PBEsol predicts that AlB2-type ScB2 (P6/mmm) (remark: without LO-TO splitting) has a highest zone-center phonon frequency of 762 cm-1. PBEsol gives As2Ca6I3P (No. 12) (remark: doubtful) a mean electron effective mass of 0.42 m_e.